DFT results

crystal	space group	system	method	compression modulus [GPa]
BeAg2GeO4	I-4	-	SevenNet-0 (machine-learned potential)	111
BeMgO2	I-42d	-	MACE-MPA-0 (machine-learned potential)	148
Nb3Ru5Co4	Pmmm	-	GGA-PBEsol	279
Mg3Al2S6	R3	-	r²SCAN	44
LaAlH6	R-3m	-	GGA-PBEsol	62
AuCd2InS4	I-42m	-	GGA-PBEsol	66
CaNiSi2	R-3m	-	PET-OMat-S (machine-learned potential)	80
CaPb2S3	P-3m1	on the lattice of CaSn2S3	r²SCAN	72
NaCaSbCl6	P312	-	r²SCAN	21
BeMg4S5	R3m	-	PET-OMat-S (machine-learned potential)	59
NaAg3HfTe4	P-43m	-	GGA-PBEsol	33
Ta5Au3	P4/mmm	-	GGA-PBEsol	216